DFT results

Formula; System; Theory; Remark; IR intensity loss per cell (equivalent single line of the same peak height) [km/mol]
H-terminated Si(110) (apart from the reaction site); loss peak (mostly the Si-H stretch of SiH bonded to three Si) in the infrared difference spectrum (after less before, reacting groups only, field normal to the surface, 20 cm-1 line width) of the step PH3(g) → PH2* + H* (at two bonded surface atoms (bare Si and bare Si)), 1.3 nm² surface cell; r2SCAN+rVV10; "not checked against measurements; this method's intensities are noisy on Si and Ge, and weak ones by twofold or more; the product may have lower forms"; 13
(101)-oriented alpha-cristobalite SiO2 with 4.9 Q3 Si-OH surface sites per nm²; "loss peak (mostly the O-H stretch of OH bonded to Si; the lower in wavenumber of 2 such) in the infrared difference spectrum (after less before, reacting groups only, field normal to the surface, 20 cm-1 line width) of the step O-SiH2I* + H2O → O-SiH2(OH)* + HI (earlier: SiH2I2 binds at O-H and loses I as HI), 1.6 nm² surface cell"; r2SCAN+rVV10; "not checked against measurements; the product may have lower forms"; 130